Simulation summary

According to optB88-vdW//rev-vdW-DF2, the dissociation of adsorbed MoO(OH)Cl<sub>2</sub> into adsorbed MoO<sub>2</sub>Cl<sub>2</sub> and H on Mo(111) (remark: this method puts whole depositions too far uphill) has a reaction energy E<sub>rxn</sub>, non-interacting separate adsorbates of -0.55 eV. According to RPBE-D3//r²SCAN+rVV10, Ti(OMe)4 adsorbed on amorphous SiO2 with 4.1 OH per nm² (adsorbed without dissociation, 0.69/nm²) (remark: the same calculation in r2SCAN+rVV10 missed its lab check; one small patch, and a learned potential made the glass; counts from the monomer, though the vapour can be largely dimers; the surface is metastable, as it has a lower form) has an adsorption energy, defined as E(adsorbate/surface) − E(surface) − E(free adsorbate) of -1.09 eV. According to r²SCAN+rVV10, SiMeCl3 adsorbed on Si(100)-(2×1), with one OH and one H on each dimer, and every OH on the same side of the row (adsorbed without dissociation, 0.85/nm²) (remark: the clean slab may have lower forms) has a shortest O-H···Cl hydrogen bond length, from surface H to acceptor Cl of 2.58 Å, a largest adsorption-induced change in Si-Cl bond length of 0.014 Å, a largest adsorption-induced change in Si-C bond length of -0.005 Å and a largest adsorption-induced change in C-H bond length of 0.001 Å. According to PBEsol ΔSCF on r²SCAN geometries, the Ge<sub>Si</sub>–V<sub>N</sub> pair in beta-silicon nitride (charge +1, on the N site with 3 Si at 1.73 to 1.74 Å, atom: N with 2 Si at 1.71 to 1.74 Å and 1 Ge at 1.89 Å, 1.9 Å from the defect) (remark: such values missed their lab check) has a N 1s binding energy shift with respect to the corresponding site in the pristine bulk of 0.10 eV and a ΔE<sub>B</sub>(N 1s) relative to the perfect-crystal N site average of 0.20 eV.